{"compound": "o-HfO₂", "space_group": "Pca2₁, #29", "system": "vacancy–La defect pair (v_O–La_Hf), charge 0, spin 1/2, on the O site with 3 Hf at a mean 2.10 Å, about C1 symmetry, nucleus: O with 4 Hf at 2.09 to 2.32 Å, 2.2 Å from the atom with the most spin", "method": "r2SCAN on HSE06 geometries", "remark": "the electron may be partly the host's own; in a test radical the isotropic part was over 25% off the all-electron value", "isotropic ¹⁷O hyperfine constant A_iso [MHz]": -22.0, "electron–nuclear dipolar coupling constant T for ¹⁷O (A∥ = A_iso + 2T) [MHz]": -5.84}
{"compound": "monoclinic ZrO₂", "system": "substitutional Rh impurity at the Zr site, charge +1, spin 1, about C1 symmetry, nucleus: O with 1 Rh at 1.82 Å and 2 Zr at 2.37 to 2.43 Å, 1.82 Å from the atom with the most spin", "method": "HSE06", "isotropic ¹⁷O hyperfine constant A_iso [MHz]": -20.4, "electron–nuclear dipolar coupling constant T for ¹⁷O (A∥ = A_iso + 2T) [MHz]": -22.3, "¹⁷O quadrupolar coupling constant CQ [MHz]": 3.52, "asymmetry parameter η": 0.87, "atomic spin population (Voronoi partitioning) [electrons]": 0.524, "PAW-sphere s spin population of the atom [electrons]": 0.008}